First-principles data

## NbS2H, sheet, two layers, turned 180°, S over Nb
r2SCAN+rVV10 results
CBM depth below vacuum: 4.38 eV

## LuOBr, two-dimensional crystal, two monolayers stacked with a 180° twist, bromine above oxygen
r2SCAN+D3(BJ) results
CBM depth below vacuum: 3.20 eV

## LaFI2, two-dimensional crystal, two monolayers stacked with a 180° twist, iodine above lanthanum
vdW-DF-cx results
CBM depth below vacuum: 3.87 eV

## PbAt2, two-dimensional crystal, bilayer, 0° twist, At over deeper-lying At
TPSS results
CBM depth below vacuum: 3.84 eV

## Sb2S2Te, two-dimensional crystal
HSE06+D3 results
CBM depth below vacuum: 4.68 eV

## Te2Se, sheet, two layers, turned 180°, Te over Se
LDA results
remark: doubtful
CBM depth below vacuum: 5.45 eV

## GaSe, two-dimensional crystal, double layer, interlayer rotation 180°, Se–Se eclipsed across the interface
r2SCAN+D4 results
CBM depth below vacuum: 3.74 eV

## Sb2SSe2, two-dimensional crystal, bilayer, parallel stacking, Se over Se
rev-vdW-DF2 results
CBM depth below vacuum: 5.08 eV

## SnAt2, two-dimensional crystal
MGGAC results
CBM depth below vacuum: 3.53 eV

## CdBr2, two-dimensional crystal, bilayer, 0° twist, Br over deeper-lying Br
rev-vdW-DF2 results
CBM depth below vacuum: 4.44 eV

## CaTlSCl, sheet, two layers, parallel, Tl over Cl
rev-vdW-DF2 results
remark: doubtful
CBM depth below vacuum: 6.27 eV

## Ag2BrI, two-dimensional crystal, two stacked monolayers, same orientation, iodine over hollow sites
rev-vdW-DF2 results
remark: doubtful
CBM depth below vacuum: 5.09 eV

## Ga2Mg2S5, two-dimensional crystal, bilayer, parallel stacking, S over S
r2SCAN+D4 results
CBM depth below vacuum: 3.85 eV

## SiP, two-dimensional crystal, bilayer, parallel stacking, P over P
LDA results
CBM depth below vacuum: 4.76 eV

## CrSCl, two-dimensional crystal, bilayer, parallel stacking, Cl over Cl
r2SCAN+rVV10 results
remark: doubtful
CBM depth below vacuum: 5.64 eV

## NpO2F2, two-dimensional crystal, bilayer, parallel stacking, O over O
HSE06 results
CBM depth below vacuum: 6.06 eV

## GaAlSeS, sheet
HISS results
remark: doubtful
CBM depth below vacuum: 3.21 eV

## NiO2, two-dimensional crystal, parallel-stacked bilayer, O on top of Ni
LDA results
CBM depth below vacuum: 7.16 eV

## SrH2S2, two-dimensional crystal
HSE12s results
CBM depth below vacuum: 1.13 eV

## BSe, two-dimensional crystal, bilayer, 180° twist, Se above a hollow site
HSE06+D3 results
CBM depth below vacuum: 2.73 eV

## VSe2H, two-dimensional crystal, double layer, interlayer rotation 180°, Se–Se eclipsed across the interface
HISS results
CBM depth below vacuum: 4.05 eV

## HgSnSe2, two-dimensional crystal, bilayer, parallel stacking, Se over Se
HSE06+D3(BJ) results
remark: doubtful
CBM depth below vacuum: 4.10 eV

## SiS2, sheet, two layers, parallel, S over a deeper S
MS1 results
CBM depth below vacuum: 4.68 eV

## Sc2Se3, two-dimensional crystal
LDA results
CBM depth below vacuum: 5.16 eV

## GeP, two-dimensional crystal, parallel-stacked bilayer, P on top of Ge
HSE06+D3 results
CBM depth below vacuum: 4.29 eV

## In2SeS, two-dimensional crystal, two monolayers stacked with a 180° twist, sulfur above selenium
HSE06@PBE results
remark: doubtful
CBM depth below vacuum: 4.11 eV

## Po2Bi2S, two-dimensional crystal
MS0 results
CBM depth below vacuum: 4.30 eV

## Ga2TeSe, two-dimensional crystal
HSEsol results
remark: doubtful
CBM depth below vacuum: 3.56 eV

## In2Ca2S5, two-dimensional crystal, double layer, interlayer rotation 180°, S–S eclipsed across the interface
LDA results
CBM depth below vacuum: 5.20 eV

## InGaSSe2, sheet
rev-vdW-DF2 results
remark: doubtful
CBM depth below vacuum: 4.51 eV

## GaInSe2, two-dimensional crystal
SCAN results
remark: doubtful
CBM depth below vacuum: 4.11 eV

## Bi2Pb2S5, two-dimensional crystal, parallel-stacked bilayer, S on top of Bi
TASK results
CBM depth below vacuum: 4.62 eV